Computed values

an isolated pair of neutral He and Ag atoms, lowest electronic state found, relative to the separate atoms / scalar-relativistic MP2 (remark: not checked against measurements) / two-body interaction energy at 0.7 Å separation 70.69 eV / two-body interaction energy at 0.8 Å separation 43.81 eV / two-body interaction energy at 0.9 Å separation 27.54 eV / two-body interaction energy at 1 Å separation 17.39 eV / two-body interaction energy at 1.1 Å separation 11.04 eV / two-body interaction energy at 1.2 Å separation 7.105 eV